Calculated properties

PBEsol at r2SCAN's lattice run on Si, complex of a substitutional Zn impurity and a substitutional C impurity (ZnSi–CSi), charge 0, C3v symmetry, local vibrational mode: the highest of 2, 2-fold degenerate (remark: another spin is lower in r2SCAN) finished: harmonic frequency calculated in the 64-atom host supercell with one k-point = 654 cm-1
r2SCAN run on alpha-quartz SiO2 (space group P3221), B on Si's site next to S on O's site, charge 0, C1 symmetry, local vibrational mode: the 4th highest of 4, in a phonon gap (remark: its lab check passed, but had no case like this; may lie within the host's longitudinal optical band) finished: harmonic vibrational frequency = 908 cm-1, harmonic local-mode frequency with boron-10 substituted for the defect's boron-11 atom = 917 cm-1